crystal; symmetry; method; result
Sr12Al14O33; P1; r²SCAN0; theoretical band gap 4.99 eV
Ga8O5(BO4)(BO3)3; Cm; r²SCAN; magnetization M 0.00 Bohr magnetons per atom